{"compound": "Li6O6W", "space_group": "R-3, No. 148", "system": "cell parameters taken from Li6UO6", "method": "DFT-PBEsol", "average nearest-neighbor distance [angstrom]": 1.980, "average W-site bond length (6 nearest neighbors) [angstrom]": 1.955}
{"compound": "Ge8PdPt3", "space_group": "Pm-3m, No. 221", "method": "LAK", "remark": "doubtful", "reflectance at 589 nm [%]": 52.34, "589 nm refractive index": 2.890, "extinction coefficient at 589 nm": 3.021}
{"compound": "Lu3Sb4Sc", "space_group": "Pm-3m, No. 221", "system": "-1.5% axial strain in the [111] direction", "method": "DFT (r2SCAN)", "cell volume per atom [Å³ per atom]": 27.3}
{"compound": "CoH6Sn", "space_group": "R-3, No. 148", "method": "N12", "E_form [eV/atom]": 0.35}